DFT results

Crystal; Case; Theory; Remark; Mean bond length of F bound to 2 cations (at the polarization's positive face) [Å]; Mean Bader charge of F bound to 2 cations (at the polarization's positive face) [e]; Mean bond length of O bound to 2 cations (at the polarization's positive face) [Å]; Mean Bader charge of O bound to 2 cations (at the polarization's positive face) [e]; Mean bond length of O bound to 3 cations (at the polarization's positive face) [Å]; Mean Bader charge of O bound to 3 cations (at the polarization's positive face) [e]
a free-standing (101) film of 12 cation layers cut from polar orthorhombic (Pca21) HfO2; polar axis c, with 1 × (F⁻ added on the positive face and O replaced by F on the negative face) per 36 Å² cell; r2SCAN+rVV10; not checked against measurements; 2.22; -0.77; 2.02; -1.27; 2.15; -1.31